Calculated properties

Q: What does r²SCAN+rVV10 give for P$_{i}$ in 2H-MoSe$_2$?
A: The distance from the P atom to its nearest neighbour, Se (charge -1) is 2.06 Å.

Task: estimate the r²SCAN+rVV10 result for a free-standing (100) film of 7 cation layers cut from monoclinic (P21/c) ZrO2 (bare) (remark: not checked against measurements).
Answer: effective coordination number in cation layer 7 (counted from the face with the higher vacuum level) 4.7